DFT results

compound & system & functional & result \\
\hline
CH2CCH2 + O → CH2CCH + OH reaction with all species adsorbed on Ru(10-11) & - & rev-vdW-DF2 & length of the breaking C-H bond in the transition state 1.39 angstrom; H-O separation at the saddle point for the nascent bond 1.31 angstrom; abs(ν_imag) at the TS, rigid slab 1550 1/cm; net charge on the adsorbate at the saddle point (Bader partitioning) -1.24 e; ZPE correction to E_a,fwd -0.10 eV \\
dissociation of adsorbed acac into adsorbed CH3C(O)CC(CH3)O and H on Mo(110) & acac: acetylacetonate & rev-vdW-DF2 & length of the breaking C-H bond in the transition state 1.56 angstrom; abs(ν_imag) at the TS, rigid slab 1006 1/cm; net charge on the adsorbate at the saddle point (Bader partitioning) -2.00 e; ZPE correction to E_a,fwd -0.16 eV \\
CH2CH + O → CH2C + OH reaction with all species adsorbed on Rh(111) & - & rev-vdW-DF2 & length of the breaking C-H bond in the transition state 1.40 angstrom; H-O separation at the saddle point for the nascent bond 1.33 angstrom; abs(ν_imag) at the TS, rigid slab 1617 1/cm; net charge on the adsorbate at the saddle point (Bader partitioning) -0.85 e; ZPE correction to E_a,fwd -0.14 eV \\